WMoO₆ (Imma), +3.6% strain applied along the [001] axis by PET-OMAD-S (machine-learned potential) → energy relative to the unstrained cell 4.698 meV/atom, uniaxial stress, positive in tension 2.522 GPa